Simulation summary

Crystal	Space group	Case	Functional	Remark	Result
Ga2InP3 (11-20) surface	P3m1	3.9 Å thick film	DFT-PBEsol	-	ionization energy 5.54 eV
Cu3Ni2 (110) surface	I4/mmm	5.3 Å thick film	DFT-PBE	doubtful: it includes the strain energy of another functional's geometry	E_surf 2.14 J m-2
BaHfTe3	Pnma	-	DFT-PBEsol	-	mean atomic volume 33.0 Å3/atom
Al2CoRu (110) surface	P4/mmm	4.1 Å thick film	DFT-PBE	-	near-Fermi-level density of states (DOS, window half-width ≈ 0.2 eV) 1.427 states/eV per atom